DFT results

Hf0.5Zr0.5O2 (polar orthorhombic, No. 29) doped with Ba and Ta on 6.25% and 12.5% of the cation sites respectively (stress-free, one quasi-random Hf13Zr13Ta4Ba2O64 cell, uniform polarization reversal with the polar and spacer layers swapping roles) was studied in HSE06 on r2SCAN+rVV10 geometries (remark: not checked against measurements; may be too low, as this method's own top may lie elsewhere; another path to the same state is lower), where its polarization reversal barrier equals 12.1 meV per formula unit.
polar orthorhombic (Pca21) HfO2 with Se on 3.12% of the anion sites (stress-free, Hf32O62Se2 cell, uniform polarization reversal through the tetragonal structure) was studied in PBEsol (remark: not checked against measurements; the tetragonal structure is distorted), where its polarization reversal barrier equals 100.9 meV per formula unit, its ΔE between final and initial polarization states, E_final − E_initial, with dopants kept on their original sites equals 0.0 meV per formula unit and its ferroelectric polarization Ps along c, half of the total reversal 2P_s equals 61.3 μC/cm².
Within HSE06 on r2SCAN+rVV10 geometries, Pca2₁ Hf0.75Zr0.25O2 with 6.25% Ge on the cation sites (stress-free, one quasi-random Hf23Zr7Ge2O64 cell, uniform polarization reversal through the tetragonal structure) (remark: not checked against measurements) is found to have a polarization reversal barrier of 32.2 meV per formula unit.
Within r2SCAN, Be and Zr co-doped wurtzite GaN (4.17% and 4.17% of cation sites, respectively) (stress-free, one quasi-random Ga44Be2Zr2N48 cell, uniform polarization reversal through the layered hexagonal structure) (remark: not checked against measurements) is found to have a polarization reversal barrier of 433.7 meV per formula unit, a ΔE between final and initial polarization states, E_final − E_initial, with dopants kept on their original sites of -1.3 meV per formula unit and a ferroelectric polarization Ps along c, half of the total reversal 2P_s of 132.2 μC/cm².